Calculated properties

Compound, System, Method, Remark, Result
monoclinic HfO2, "nearest-neighbor Sn_{Hf}–O_{i} pair, charge +1, spin 1/2, about C1 symmetry, nucleus: O with 1 O at 1.37 Å and 2 Hf at 2.16 to 2.55 Å, part of the defect and with the most spin", DD-PBE0 on HSE06 geometries, "the sign means little, as η is near 1", eQV_zz/h at the ¹⁷O nucleus 14.2 MHz
baddeleyite (ZrO2), "Tc_{Zr} center, charge -1, spin 1, about C1 symmetry, nucleus: O with 3 Zr at 2.09 to 2.16 Å, 2.71 Å from the atom with the most spin", r2SCAN on HSE06 geometries, -, eQV_zz/h at the ¹⁷O nucleus 1.39 MHz; Voronoi spin population of the atom 0.042 electrons
sapphire (Al2O3), "nearest-neighbor La_{Al}–H_{i} pair, charge 0, spin 1/2, about C1 symmetry, nucleus: O with 4 Al at 1.87 to 1.97 Å and 1 H at 2.02 Å, 2.02 Å from the atom with the most spin", r2SCAN on HSE06 geometries, this charge is never the stable one, eQV_zz/h at the ¹⁷O nucleus 2.23 MHz; Voronoi spin population of the atom 0.058 electrons